Simulation summary

Compound & Symmetry & Case & Functional & Valence band maximum below the vacuum level [eV] & experiment \\
\hline
scheelite-type rubidium pertechnetate (001) & - & 9.8 Å film & PBEsol & 7.53 & - \\
4H-tin disulfide & P6$_{3}$mc & freestanding sheet, 1 layer & PBE+D3(BJ) & 6.77 & SnS2 (P-3m1): ionisation energy 6.54 eV \\
alpha-tin (110) & Fd$\bar{3}$m & 11.6 Å film, hydrogen-capped & PBE & 4.54 & - \\
diamond-cubic Ge & Fd-3m & (111) surface, 19.5 Å film, hydrogen-capped & r2SCAN & 4.46 & - \\